DFT results

DFT-HSE06 predicts that a vacancy of B in BN (space group F-43m) (charge -1, spin 1, about Cs symmetry, nucleus: B with 4 N at 1.51 to 1.58 Å, 1.51 Å from the atom with the most spin, mean of 2 alike) (remark: in a test radical the isotropic part was over 25% off the all-electron value) has a principal ¹¹B hyperfine coupling constant of smallest magnitude of -6.65 MHz, a middle ¹¹B hyperfine tensor eigenvalue (ordered by magnitude) of -10.2 MHz, a principal ¹¹B hyperfine coupling constant with the largest absolute value of -11.0 MHz and a core polarisation term of the ¹¹B isotropic HFCC of 0.98 MHz.